Relaxed structures from a DFT study of the reaction S-H* + Ti(NMe2)4 → S-Ti(NMe2)3* + HNMe2 (first ligand exchange) on Ge(100)-(2×1), with one SH and one H on each dimer, and every SH on the same side of the row

They can include metastable forms and reference structures, such as a clean host or a free molecule. Learned potentials proposed many of the starting structures, and made any amorphous part.

A slab (Ge56H24S4), relaxed in r2SCAN+rVV10 with the first 32 atoms held:
84
Lattice="11.3135 0 0 0 11.3135 0 0 0 32.5" pbc="T T F"
H 3.677 0.849 6.008
H 9.332 0.846 6.002
H 4.809 1.98 6.006
H 10.468 1.982 6.001
H 0.847 3.673 6.001
H 6.505 3.678 6.008
H 1.982 4.81 6.002
H 7.637 4.81 6.006
H 3.674 6.501 6
H 9.333 6.506 6.008
H 4.812 7.637 6.001
H 10.465 7.64 6.005
H 0.85 9.334 6.009
H 6.503 9.33 6.001
H 1.98 10.467 6.006
H 7.641 10.466 6
Ge 2.828 0 6.938
Ge 8.485 0 6.938
Ge 0 2.828 6.938
Ge 5.657 2.828 6.938
Ge 2.828 5.657 6.938
Ge 8.485 5.657 6.938
Ge 0 8.485 6.938
Ge 5.657 8.485 6.938
Ge 1.414 1.414 8.353
Ge 7.071 1.414 8.353
Ge 4.243 4.243 8.353
Ge 9.899 4.243 8.353
Ge 1.414 7.071 8.353
Ge 7.071 7.071 8.353
Ge 4.243 9.899 8.353
Ge 9.899 9.899 8.353
Ge 11.292 0.022 9.762
Ge 2.806 2.85 9.761
Ge 8.508 2.806 9.756
Ge 0.022 5.634 9.756
Ge 5.634 5.679 9.761
Ge 2.848 8.466 9.757
Ge 8.463 8.507 9.76
Ge 5.677 11.293 9.757
Ge 4.242 1.413 11.088
Ge 7.073 4.24 11.084
Ge 9.903 7.071 11.084
Ge 1.417 9.901 11.09
Ge 9.897 1.417 11.254
Ge 1.412 4.243 11.253
Ge 4.237 7.074 11.251
Ge 7.068 9.901 11.251
Ge 8.496 5.648 12.446
Ge 5.667 2.819 12.45
Ge 0.01 8.476 12.451
Ge 2.837 11.308 12.459
Ge 8.476 0.007 12.709
Ge 11.31 2.833 12.715
Ge 2.82 5.665 12.71
Ge 5.645 8.495 12.708
Ge 1.494 1.338 13.998
Ge 6.985 1.485 14.022
Ge 4.315 4.164 13.982
Ge 9.827 4.327 14.021
Ge 7.148 6.998 13.975
Ge 1.333 7.149 14.025
Ge 9.976 9.825 13.98
Ge 4.166 9.983 14.028
Ge 6.209 5.108 15.227
Ge 9.007 7.965 15.239
Ge 5.126 0.531 15.295
Ge 3.351 2.314 15.263
Ge 7.974 3.338 15.271
Ge 10.784 6.187 15.291
Ge 2.299 9.014 15.279
Ge 0.52 10.79 15.256
H 5.495 0.169 16.74
H 8.313 3.003 16.731
H 11.139 5.829 16.741
H 2.659 8.649 16.73
H 4.928 6.574 17.151
S 11.264 0.209 17.292
S 2.651 2.958 17.288
S 8.389 8.732 17.256
S 5.787 5.57 17.404
H 3.705 3.78 17.486
H 7.79 7.583 17.63
H 10.628 10.386 17.643

A slab (C8Ge56H48N4S4Ti), relaxed in r2SCAN+rVV10 with the first 32 atoms held:
121
Lattice="11.3135 0 0 0 11.3135 0 0 0 32.5" pbc="T T F"
H 3.677 0.849 6.008
H 9.332 0.846 6.002
H 4.809 1.98 6.006
H 10.468 1.982 6.001
H 0.847 3.673 6.001
H 6.505 3.678 6.008
H 1.982 4.81 6.002
H 7.637 4.81 6.006
H 3.674 6.501 6
H 9.333 6.506 6.008
H 4.812 7.637 6.001
H 10.465 7.64 6.005
H 0.85 9.334 6.009
H 6.503 9.33 6.001
H 1.98 10.467 6.006
H 7.641 10.466 6
Ge 2.828 0 6.938
Ge 8.485 0 6.938
Ge 0 2.828 6.938
Ge 5.657 2.828 6.938
Ge 2.828 5.657 6.938
Ge 8.485 5.657 6.938
Ge 0 8.485 6.938
Ge 5.657 8.485 6.938
Ge 1.414 1.414 8.353
Ge 7.071 1.414 8.353
Ge 4.243 4.243 8.353
Ge 9.899 4.243 8.353
Ge 1.414 7.071 8.353
Ge 7.071 7.071 8.353
Ge 4.243 9.899 8.353
Ge 9.899 9.899 8.353
Ge 11.294 0.019 9.762
Ge 8.508 2.806 9.755
Ge 2.806 2.851 9.762
Ge 0.023 5.634 9.757
Ge 5.63 5.681 9.759
Ge 2.848 8.465 9.757
Ge 8.463 8.507 9.76
Ge 5.677 11.294 9.757
Ge 4.243 1.414 11.089
Ge 7.068 4.241 11.076
Ge 9.903 7.071 11.084
Ge 1.418 9.898 11.094
Ge 9.901 1.416 11.251
Ge 1.414 4.245 11.256
Ge 4.234 7.073 11.254
Ge 7.067 9.901 11.251
Ge 5.665 2.827 12.449
Ge 8.488 5.647 12.436
Ge 0.013 8.47 12.457
Ge 2.841 11.305 12.459
Ge 8.48 0.007 12.704
Ge -0.001 2.831 12.712
Ge 2.817 5.667 12.721
Ge 5.642 8.494 12.708
Ge 1.499 1.336 13.995
Ge 6.989 1.488 14.007
Ge 4.315 4.166 13.994
Ge 9.82 4.325 14.002
Ge 7.147 6.998 13.971
Ge 1.332 7.15 14.045
Ge 9.98 9.825 13.978
Ge 4.163 9.976 14.033
Ge 6.214 5.113 15.235
Ge 9.004 7.967 15.235
Ge 5.143 0.524 15.283
Ge 3.362 2.302 15.264
Ge 7.976 3.337 15.263
Ge 10.768 6.174 15.286
Ge 2.306 9.011 15.308
Ge 0.521 10.794 15.257
H 5.558 0.175 16.718
H 8.321 3.001 16.722
H 11.071 5.762 16.73
H 2.694 8.637 16.747
S 11.187 0.309 17.238
H 4.998 6.587 17.244
S 8.344 8.743 17.238
S 2.672 2.946 17.296
H 2.192 6.279 17.331
S 5.85 5.559 17.428
H 3.72 3.78 17.48
H 0.486 8.217 17.522
H 7.738 7.591 17.599
H 10.497 10.525 17.604
H 3.019 11.143 17.918
H 4.137 9.799 18.232
C 2.128 6.246 18.434
C 0.563 8.055 18.614
H 1.337 5.518 18.674
C 3.685 10.696 18.674
H 3.075 5.854 18.808
H 4.499 0.102 18.856
H 11.064 7.361 18.879
N 1.852 7.541 19.002
H 0.365 9.013 19.102
H 6.638 7.666 19.664
H 5.923 9.288 19.724
H 1.66 0.699 19.857
N 2.983 10.372 19.893
C 5.982 8.331 20.246
Ti 2.914 8.51 20.283
N 4.672 7.751 20.414
C 2.389 0.215 20.522
H 5.273 5.723 20.457
H 3.15 0.969 20.77
C 4.733 6.459 21.07
H 3.727 6.065 21.248
H 6.479 8.501 21.213
H 0.206 7.397 21.376
H 1.88 11.235 21.44
N 1.984 8.339 21.938
H 5.244 6.518 22.042
C 0.719 7.737 22.275
H 0.061 8.448 22.797
H 3.672 9.235 22.813
H 0.848 6.87 22.942
C 2.714 8.791 23.104
H 2.152 9.557 23.659
H 2.924 7.966 23.801

A slab (C8Ge56H48N4S4Ti), relaxed in r2SCAN+rVV10 with the first 32 atoms held:
121
Lattice="11.3135 0 0 0 11.3135 0 0 0 32.5" pbc="T T F"
H 3.677 0.849 6.008
H 9.332 0.846 6.002
H 4.809 1.98 6.006
H 10.468 1.982 6.001
H 0.847 3.673 6.001
H 6.505 3.678 6.008
H 1.982 4.81 6.002
H 7.637 4.81 6.006
H 3.674 6.501 6
H 9.333 6.506 6.008
H 4.812 7.637 6.001
H 10.465 7.64 6.005
H 0.85 9.334 6.009
H 6.503 9.33 6.001
H 1.98 10.467 6.006
H 7.641 10.466 6
Ge 2.828 0 6.938
Ge 8.485 0 6.938
Ge 0 2.828 6.938
Ge 5.657 2.828 6.938
Ge 2.828 5.657 6.938
Ge 8.485 5.657 6.938
Ge 0 8.485 6.938
Ge 5.657 8.485 6.938
Ge 1.414 1.414 8.353
Ge 7.071 1.414 8.353
Ge 4.243 4.243 8.353
Ge 9.899 4.243 8.353
Ge 1.414 7.071 8.353
Ge 7.071 7.071 8.353
Ge 4.243 9.899 8.353
Ge 9.899 9.899 8.353
Ge 11.294 0.018 9.761
Ge 8.506 2.808 9.757
Ge 2.806 2.85 9.761
Ge 0.02 5.637 9.758
Ge 5.632 5.681 9.759
Ge 2.85 8.463 9.758
Ge 8.463 8.506 9.762
Ge 5.68 11.29 9.757
Ge 4.245 1.411 11.084
Ge 7.069 4.245 11.082
Ge 9.899 7.07 11.09
Ge 1.416 9.893 11.091
Ge 9.899 1.414 11.248
Ge 1.413 4.247 11.252
Ge 4.24 7.075 11.256
Ge 7.068 9.898 11.255
Ge 5.664 2.824 12.445
Ge 2.843 11.301 12.45
Ge 8.483 5.652 12.451
Ge 0.01 8.469 12.46
Ge 8.481 0.005 12.707
Ge 11.308 2.833 12.704
Ge 2.819 5.668 12.716
Ge 5.649 8.489 12.721
Ge 1.498 1.336 13.974
Ge 6.988 1.488 14.007
Ge 4.319 4.168 13.985
Ge 9.819 4.319 14.003
Ge 7.15 6.997 14.005
Ge 1.33 7.143 14.043
Ge 9.975 9.818 13.987
Ge 4.159 9.976 14.032
Ge 3.354 2.304 15.244
Ge 0.525 10.794 15.244
Ge 5.137 0.527 15.281
Ge 7.974 3.333 15.268
Ge 6.204 5.102 15.25
Ge 10.773 6.163 15.286
Ge 9.016 7.959 15.268
Ge 2.304 9.004 15.308
H 5.546 0.18 16.719
H 8.326 2.982 16.721
H 11.085 5.749 16.727
H 2.689 8.632 16.748
S 11.008 0.181 17.215
H 4.869 6.48 17.228
S 2.593 2.937 17.258
S 8.307 8.564 17.307
S 5.778 5.506 17.429
H 2.158 6.233 17.392
H 0.487 8.18 17.536
H 9.355 9.385 17.535
H 3.702 3.647 17.564
H 0.875 0.587 17.724
H 3.046 11.121 17.922
H 4.145 9.77 18.248
C 2.088 6.214 18.493
C 0.552 8.049 18.632
H 1.285 5.501 18.738
C 3.698 10.668 18.69
H 4.514 0.071 18.873
H 3.028 5.811 18.877
H 11.038 7.379 18.912
N 1.829 7.52 19.043
H 0.369 9.028 19.081
H 6.569 7.606 19.607
H 5.907 9.24 19.77
H 1.683 0.7 19.91
N 2.988 10.35 19.904
C 5.962 8.26 20.247
Ti 2.896 8.486 20.319
C 2.427 0.198 20.548
H 5.177 5.668 20.453
N 4.641 7.716 20.454
H 3.203 0.945 20.775
C 4.679 6.414 21.091
H 6.502 8.377 21.199
H 3.666 6.051 21.296
H 0.133 7.583 21.397
H 1.937 11.225 21.478
H 5.222 6.445 22.047
N 1.982 8.361 21.99
C 0.665 7.865 22.305
H 0.066 8.623 22.832
H 3.731 9.084 22.901
H 0.712 6.981 22.96
C 2.734 8.725 23.172
H 2.234 9.526 23.736
H 2.858 7.871 23.856

A slab (C8Ge56H48N4S4Ti), relaxed in r2SCAN+rVV10 with the first 32 atoms held:
121
Lattice="11.3135 0 0 0 11.3135 0 0 0 32.5" pbc="T T F"
H 3.677 0.849 6.008
H 9.332 0.846 6.002
H 4.809 1.98 6.006
H 10.468 1.982 6.001
H 0.847 3.673 6.001
H 6.505 3.678 6.008
H 1.982 4.81 6.002
H 7.637 4.81 6.006
H 3.674 6.501 6
H 9.333 6.506 6.008
H 4.812 7.637 6.001
H 10.465 7.64 6.005
H 0.85 9.334 6.009
H 6.503 9.33 6.001
H 1.98 10.467 6.006
H 7.641 10.466 6
Ge 2.828 0 6.938
Ge 8.485 0 6.938
Ge 0 2.828 6.938
Ge 5.657 2.828 6.938
Ge 2.828 5.657 6.938
Ge 8.485 5.657 6.938
Ge 0 8.485 6.938
Ge 5.657 8.485 6.938
Ge 1.414 1.414 8.353
Ge 7.071 1.414 8.353
Ge 4.243 4.243 8.353
Ge 9.899 4.243 8.353
Ge 1.414 7.071 8.353
Ge 7.071 7.071 8.353
Ge 4.243 9.899 8.353
Ge 9.899 9.899 8.353
Ge 11.292 0.02 9.763
Ge 8.507 2.806 9.757
Ge 2.806 2.85 9.759
Ge 0.02 5.637 9.757
Ge 5.634 5.68 9.76
Ge 2.848 8.466 9.757
Ge 8.463 8.508 9.76
Ge 5.68 11.292 9.757
Ge 4.244 1.413 11.082
Ge 7.071 4.241 11.083
Ge 9.899 7.072 11.087
Ge 1.414 9.896 11.093
Ge 1.41 4.243 11.249
Ge 9.895 1.411 11.254
Ge 4.242 7.078 11.251
Ge 7.073 9.903 11.255
Ge 5.667 2.817 12.448
Ge 8.487 5.651 12.447
Ge 0.005 8.474 12.46
Ge 2.84 11.307 12.45
Ge 8.48 0.003 12.724
Ge 11.304 2.832 12.705
Ge 2.821 5.666 12.701
Ge 5.652 8.497 12.712
Ge 1.491 1.339 13.981
Ge 6.983 1.489 14.029
Ge 4.318 4.17 13.972
Ge 9.819 4.322 14.006
Ge 7.154 7.006 13.99
Ge 1.333 7.138 14.022
Ge 9.98 9.817 14.005
Ge 4.168 9.985 14.023
Ge 3.343 2.321 15.244
Ge 6.196 5.119 15.233
Ge 5.119 0.536 15.301
Ge 7.968 3.349 15.273
Ge 10.789 6.164 15.28
Ge 9.021 7.95 15.27
Ge 2.309 9.002 15.267
Ge 0.537 10.786 15.254
H 8.314 3.014 16.732
H 11.129 5.747 16.715
H 2.688 8.628 16.704
H 5.481 0.181 16.75
S 2.568 2.986 17.246
H 4.795 6.478 17.202
S 11.129 0.054 17.294
S 8.416 8.614 17.322
S 5.735 5.535 17.409
H 7.584 7.564 17.499
H 3.672 3.7 17.561
H 0.969 0.651 17.658
H 0.667 7.983 17.919
H 5.288 8.946 17.887
H 1.701 6.58 18.27
H 3.705 9.534 18.447
C 0.957 7.262 18.7
C 4.702 9.238 18.775
H 0.056 6.671 18.931
H 5.201 10.126 19.196
H 6.593 7.405 19.657
N 4.613 8.178 19.748
H 0.188 9.594 19.739
H 4.257 3.721 19.885
N 1.476 7.93 19.871
H 1.79 3.915 19.994
H 5.249 5.07 20.447
C 5.889 7.873 20.361
C 0.498 8.822 20.456
C 4.329 4.518 20.642
N 3.179 5.391 20.607
Ti 3.131 7.316 20.605
C 1.948 4.652 20.797
H 1.086 5.325 20.806
H 10.901 8.277 20.753
H 6.368 8.78 20.759
H 5.759 7.181 21.201
H 0.91 9.308 21.34
H 4.427 4.021 21.62
H 1.952 4.098 21.748
H 4.072 9.755 21.972
N 3.142 7.93 22.416
C 3.679 9.207 22.83
H 2.222 6.216 23.201
H 2.907 9.831 23.306
C 2.623 7.175 23.534
H 4.491 9.087 23.563
H 1.816 7.72 24.046
H 3.403 6.972 24.283

A slab (C8Ge56H48N4S4Ti), relaxed in r2SCAN+rVV10 with the first 32 atoms held:
121
Lattice="11.3135 0 0 0 11.3135 0 0 0 32.5" pbc="T T F"
H 3.677 0.849 6.008
H 9.332 0.846 6.002
H 4.809 1.98 6.006
H 10.468 1.982 6.001
H 0.847 3.673 6.001
H 6.505 3.678 6.008
H 1.982 4.81 6.002
H 7.637 4.81 6.006
H 3.674 6.502 6
H 9.333 6.506 6.008
H 4.812 7.638 6.001
H 10.465 7.64 6.005
H 0.85 9.334 6.009
H 6.503 9.33 6.001
H 1.98 10.467 6.006
H 7.641 10.466 6
Ge 2.828 0 6.938
Ge 8.485 0 6.938
Ge 0 2.828 6.938
Ge 5.657 2.828 6.938
Ge 2.828 5.657 6.938
Ge 8.485 5.657 6.938
Ge 0 8.485 6.938
Ge 5.657 8.485 6.938
Ge 1.414 1.414 8.353
Ge 7.071 1.414 8.353
Ge 4.243 4.243 8.353
Ge 9.899 4.243 8.353
Ge 1.414 7.071 8.353
Ge 7.071 7.071 8.353
Ge 4.243 9.899 8.353
Ge 9.899 9.899 8.353
Ge 11.294 0.019 9.762
Ge 8.508 2.806 9.756
Ge 2.807 2.851 9.761
Ge 0.023 5.634 9.757
Ge 5.631 5.681 9.759
Ge 2.848 8.465 9.757
Ge 8.464 8.507 9.76
Ge 5.677 11.294 9.758
Ge 4.243 1.414 11.088
Ge 7.069 4.241 11.077
Ge 9.904 7.071 11.084
Ge 1.418 9.897 11.093
Ge 9.902 1.416 11.251
Ge 1.414 4.244 11.256
Ge 4.234 7.073 11.254
Ge 7.068 9.901 11.251
Ge 5.665 2.827 12.449
Ge 8.489 5.647 12.437
Ge 0.014 8.47 12.457
Ge 2.841 11.305 12.458
Ge 8.481 0.007 12.705
Ge -0.001 2.831 12.713
Ge 2.817 5.666 12.72
Ge 5.643 8.494 12.707
Ge 1.499 1.335 13.996
Ge 6.99 1.488 14.008
Ge 4.314 4.165 13.993
Ge 9.82 4.325 14.003
Ge 7.147 6.999 13.97
Ge 1.332 7.15 14.045
Ge 9.981 9.825 13.979
Ge 4.163 9.976 14.03
Ge 6.213 5.113 15.232
Ge 9.004 7.967 15.235
Ge 5.142 0.523 15.282
Ge 3.362 2.3 15.264
Ge 7.975 3.339 15.264
Ge 10.769 6.175 15.287
Ge 2.309 9.009 15.307
Ge 0.523 10.793 15.259
H 5.554 0.174 16.717
H 8.318 3.004 16.723
H 11.07 5.765 16.732
H 2.706 8.631 16.743
S 11.189 0.311 17.238
H 4.974 6.577 17.232
S 8.344 8.742 17.239
S 2.674 2.937 17.299
S 5.84 5.563 17.423
H 2.182 6.262 17.351
H 3.723 3.769 17.485
H 0.513 8.2 17.515
H 7.721 7.596 17.592
H 10.486 10.533 17.599
H 3.031 11.107 17.946
H 4.153 9.761 18.242
C 2.119 6.235 18.453
C 0.59 8.073 18.612
H 1.319 5.52 18.699
C 3.707 10.656 18.692
H 3.061 5.83 18.826
H 4.523 0.062 18.866
H 11.071 7.411 18.902
N 1.866 7.539 19.012
H 0.421 9.054 19.064
H 6.664 7.623 19.684
H 5.971 9.253 19.781
H 1.716 0.673 19.905
N 3.02 10.331 19.921
C 6.018 8.284 20.28
Ti 2.943 8.471 20.316
H 5.249 5.676 20.419
N 4.7 7.722 20.438
C 2.446 0.177 20.561
H 3.218 0.921 20.805
C 4.732 6.41 21.055
H 3.717 6.038 21.23
H 0.124 7.843 21.336
H 6.518 8.426 21.252
H 1.944 11.197 21.483
H 5.249 6.43 22.026
N 2.05 8.335 21.997
C 0.677 7.983 22.266
H 0.603 7.052 22.848
H 0.17 8.768 22.848
H 3.854 8.774 22.977
C 2.816 8.523 23.211
H 2.818 7.617 23.835
H 2.404 9.339 23.822

A slab (C6Ge56H41N3S4Ti), relaxed in r2SCAN+rVV10 with the first 32 atoms held:
111
Lattice="11.3135 0 0 0 11.3135 0 0 0 32.5" pbc="T T F"
H 3.677 0.849 6.008
H 9.332 0.846 6.002
H 4.809 1.98 6.006
H 10.468 1.982 6.001
H 0.847 3.673 6.001
H 6.505 3.678 6.008
H 1.982 4.81 6.002
H 7.637 4.81 6.006
H 3.674 6.501 6
H 9.333 6.506 6.008
H 4.812 7.637 6.001
H 10.465 7.64 6.005
H 0.85 9.334 6.009
H 6.503 9.33 6.001
H 1.98 10.467 6.006
H 7.641 10.466 6
Ge 2.828 0 6.938
Ge 8.485 0 6.938
Ge 0 2.828 6.938
Ge 5.657 2.828 6.938
Ge 2.828 5.657 6.938
Ge 8.485 5.657 6.938
Ge 0 8.485 6.938
Ge 5.657 8.485 6.938
Ge 1.414 1.414 8.353
Ge 7.071 1.414 8.353
Ge 4.243 4.243 8.353
Ge 9.899 4.243 8.353
Ge 1.414 7.071 8.353
Ge 7.071 7.071 8.353
Ge 4.243 9.899 8.353
Ge 9.899 9.899 8.353
Ge 11.288 0.025 9.76
Ge 2.809 2.85 9.761
Ge 8.507 2.806 9.755
Ge 0.024 5.633 9.757
Ge 5.635 5.676 9.763
Ge 2.849 8.465 9.756
Ge 8.463 8.507 9.759
Ge 5.677 11.293 9.758
Ge 4.246 1.415 11.091
Ge 7.074 4.235 11.087
Ge 9.902 7.069 11.081
Ge 1.414 9.903 11.082
Ge 9.896 1.421 11.256
Ge 1.419 4.245 11.255
Ge 4.236 7.072 11.252
Ge 7.066 9.899 11.251
Ge 8.494 5.649 12.443
Ge 0.012 8.476 12.443
Ge 5.671 2.816 12.463
Ge 2.83 11.31 12.45
Ge 8.473 0.007 12.707
Ge -0.001 2.839 12.713
Ge 2.827 5.661 12.72
Ge 5.647 8.486 12.708
Ge 1.496 1.346 13.996
Ge 6.989 1.478 14.038
Ge 4.345 4.177 13.997
Ge 9.828 4.333 14.014
Ge 7.135 6.974 13.976
Ge 1.333 7.154 14.02
Ge 9.977 9.825 13.967
Ge 4.156 9.976 14.008
Ge 8.978 7.982 15.226
Ge 0.523 10.789 15.241
Ge 5.108 0.514 15.284
Ge 3.356 2.327 15.26
Ge 7.987 3.34 15.274
Ge 6.214 5.115 15.301
Ge 10.78 6.201 15.287
Ge 2.301 9.013 15.28
H 5.439 0.083 16.718
H 8.385 3 16.717
H 11.189 5.824 16.719
H 2.66 8.658 16.732
S 8.228 8.846 17.17
S 11.239 0.213 17.282
S 2.675 3.007 17.296
H 3.563 4.032 17.339
S 5.536 5.766 17.309
H 7.422 7.797 17.461
H 10.588 10.397 17.622
H 6.673 1.603 17.789
H 9.036 5.101 18.04
H 5.352 2.613 18.395
H 9.57 6.735 18.46
H 8.97 1.933 18.691
C 6.288 2.119 18.678
C 9.278 5.766 18.881
N 7.259 3.068 19.182
Ti 6.674 4.855 19.228
H 6.046 1.351 19.427
H 10.15 5.334 19.392
C 8.51 2.443 19.548
N 8.143 5.897 19.776
H 9.212 3.184 19.928
H 5.361 7.038 20.064
H 8.35 1.689 20.331
H 3.738 6.381 20.296
N 5.306 4.98 20.51
H 8.617 7.814 20.503
C 4.775 6.322 20.652
H 3.517 3.956 20.934
C 8.385 6.805 20.87
H 5.004 3.003 21.105
C 4.568 3.99 21.254
H 9.237 6.471 21.477
H 7.51 6.86 21.517
H 4.8 6.651 21.7
H 4.58 4.214 22.329

A slab (C6Ge56H41N3S4Ti), relaxed in r2SCAN+rVV10 with the first 32 atoms held:
111
Lattice="11.3135 0 0 0 11.3135 0 0 0 32.5" pbc="T T F"
H 3.677 0.849 6.008
H 9.332 0.846 6.002
H 4.809 1.98 6.006
H 10.468 1.982 6.001
H 0.847 3.673 6.001
H 6.505 3.678 6.008
H 1.982 4.81 6.002
H 7.637 4.81 6.006
H 3.674 6.501 6
H 9.333 6.506 6.008
H 4.812 7.637 6.001
H 10.465 7.64 6.005
H 0.85 9.334 6.009
H 6.503 9.33 6.001
H 1.98 10.467 6.006
H 7.641 10.466 6
Ge 2.828 0 6.938
Ge 8.485 0 6.938
Ge 0 2.828 6.938
Ge 5.657 2.828 6.938
Ge 2.828 5.657 6.938
Ge 8.485 5.657 6.938
Ge 0 8.485 6.938
Ge 5.657 8.485 6.938
Ge 1.414 1.414 8.353
Ge 7.071 1.414 8.353
Ge 4.243 4.243 8.353
Ge 9.899 4.243 8.353
Ge 1.414 7.071 8.353
Ge 7.071 7.071 8.353
Ge 4.243 9.899 8.353
Ge 9.899 9.899 8.353
Ge 11.288 0.025 9.759
Ge 8.504 2.808 9.756
Ge 2.81 2.85 9.762
Ge 0.026 5.633 9.756
Ge 5.635 5.676 9.764
Ge 2.85 8.462 9.755
Ge 8.463 8.508 9.759
Ge 5.676 11.295 9.758
Ge 4.249 1.419 11.095
Ge 7.07 4.235 11.092
Ge 9.903 7.068 11.078
Ge 1.415 9.9 11.077
Ge 9.893 1.421 11.252
Ge 1.421 4.247 11.256
Ge 4.236 7.068 11.254
Ge 7.065 9.9 11.25
Ge 8.497 5.649 12.442
Ge 0.013 8.475 12.438
Ge 2.831 11.306 12.443
Ge 5.665 2.824 12.477
Ge 8.471 0.01 12.706
Ge 11.308 2.843 12.707
Ge 2.831 5.657 12.729
Ge 5.648 8.484 12.706
Ge 1.493 1.347 13.979
Ge 6.994 1.484 14.042
Ge 4.344 4.182 14.029
Ge 9.827 4.335 14.016
Ge 7.136 6.973 13.972
Ge 1.33 7.154 14.021
Ge 9.974 9.822 13.958
Ge 4.157 9.974 14.006
Ge 8.977 7.985 15.225
Ge 0.522 10.788 15.222
Ge 5.115 0.509 15.281
Ge 3.353 2.307 15.257
Ge 7.989 3.345 15.284
Ge 6.221 5.129 15.32
Ge 10.777 6.205 15.289
Ge 2.301 9.013 15.28
H 5.434 0.085 16.72
H 8.4 3 16.722
H 11.184 5.83 16.722
H 2.652 8.666 16.735
S 8.248 8.852 17.173
S 11.209 0.228 17.257
S 2.71 3.004 17.299
S 5.594 5.859 17.305
H 7.419 7.814 17.448
H 2.049 1.864 17.589
H 10.688 10.369 17.67
H 6.637 1.666 17.778
H 9.031 5.161 18.05
H 5.335 2.71 18.374
H 9.58 6.779 18.507
H 8.927 1.931 18.708
C 6.256 2.19 18.665
C 9.278 5.803 18.906
N 7.244 3.113 19.182
Ti 6.668 4.903 19.232
H 5.987 1.425 19.408
H 10.144 5.352 19.41
C 8.477 2.463 19.559
N 8.146 5.922 19.804
H 9.195 3.191 19.934
H 5.376 7.091 20.051
H 8.296 1.719 20.348
H 3.748 6.447 20.286
N 5.309 5.04 20.52
C 4.784 6.386 20.646
H 8.635 7.814 20.584
H 3.517 4.023 20.947
C 8.397 6.795 20.922
H 5.003 3.072 21.141
C 4.566 4.061 21.273
H 9.251 6.44 21.516
H 7.525 6.838 21.574
H 4.81 6.729 21.689
H 4.572 4.3 22.345

A slab (C6Ge56H41N3S4Ti), relaxed in r2SCAN+rVV10 with the first 32 atoms held:
111
Lattice="11.3135 0 0 0 11.3135 0 0 0 32.5" pbc="T T F"
H 3.677 0.849 6.008
H 9.332 0.846 6.002
H 4.809 1.98 6.006
H 10.468 1.982 6.001
H 0.847 3.673 6.001
H 6.505 3.678 6.008
H 1.982 4.81 6.002
H 7.637 4.81 6.006
H 3.674 6.501 6
H 9.333 6.506 6.008
H 4.812 7.637 6.001
H 10.465 7.64 6.005
H 0.85 9.334 6.009
H 6.503 9.33 6.001
H 1.98 10.467 6.006
H 7.641 10.466 6
Ge 2.828 0 6.938
Ge 8.485 0 6.938
Ge 0 2.828 6.938
Ge 5.657 2.828 6.938
Ge 2.828 5.657 6.938
Ge 8.485 5.657 6.938
Ge 0 8.485 6.938
Ge 5.657 8.485 6.938
Ge 1.414 1.414 8.353
Ge 7.071 1.414 8.353
Ge 4.243 4.243 8.353
Ge 9.899 4.243 8.353
Ge 1.414 7.071 8.353
Ge 7.071 7.071 8.353
Ge 4.243 9.899 8.353
Ge 9.899 9.899 8.353
Ge 11.288 0.026 9.759
Ge 2.81 2.85 9.762
Ge 8.503 2.808 9.756
Ge 0.026 5.633 9.756
Ge 5.635 5.676 9.763
Ge 2.85 8.462 9.756
Ge 8.463 8.508 9.759
Ge 5.676 11.295 9.759
Ge 4.248 1.42 11.096
Ge 7.069 4.235 11.093
Ge 9.903 7.069 11.077
Ge 1.415 9.901 11.077
Ge 9.893 1.421 11.253
Ge 1.421 4.246 11.256
Ge 4.236 7.068 11.254
Ge 7.065 9.9 11.25
Ge 8.496 5.65 12.44
Ge 0.013 8.475 12.438
Ge 2.831 11.307 12.444
Ge 5.663 2.825 12.479
Ge 8.472 0.01 12.706
Ge 11.309 2.842 12.707
Ge 2.831 5.656 12.73
Ge 5.649 8.483 12.706
Ge 1.493 1.347 13.982
Ge 6.994 1.483 14.041
Ge 4.343 4.182 14.034
Ge 9.828 4.336 14.013
Ge 7.136 6.973 13.973
Ge 1.33 7.154 14.018
Ge 9.974 9.822 13.959
Ge 4.158 9.974 14.004
Ge 8.977 7.985 15.225
Ge 0.524 10.785 15.223
Ge 5.116 0.507 15.281
Ge 3.354 2.305 15.262
Ge 7.99 3.346 15.279
Ge 6.224 5.129 15.323
Ge 10.777 6.205 15.286
Ge 2.303 9.011 15.276
H 5.436 0.081 16.72
H 8.405 3.001 16.716
H 11.188 5.827 16.717
H 2.654 8.666 16.732
S 8.246 8.85 17.173
S 11.222 0.21 17.267
S 2.713 2.995 17.307
S 5.61 5.853 17.315
H 7.42 7.809 17.445
H 2.062 1.849 17.596
H 10.723 10.342 17.68
H 6.661 1.662 17.759
H 9.053 5.147 18.049
H 5.36 2.699 18.367
H 9.597 6.769 18.5
H 8.959 1.932 18.682
C 6.283 2.179 18.651
C 9.302 5.792 18.903
N 7.272 3.1 19.169
Ti 6.696 4.89 19.234
H 6.019 1.409 19.39
H 10.175 5.345 19.4
C 8.507 2.45 19.539
N 8.174 5.907 19.806
H 9.222 3.177 19.923
H 5.404 7.075 20.085
H 8.33 1.697 20.319
H 3.776 6.425 20.297
N 5.336 5.017 20.524
H 8.661 7.804 20.578
C 4.809 6.36 20.664
H 3.542 3.997 20.93
C 8.424 6.786 20.92
H 5.025 3.04 21.111
C 4.59 4.027 21.259
H 9.276 6.434 21.517
H 7.55 6.831 21.571
H 4.825 6.687 21.713
H 4.594 4.247 22.335
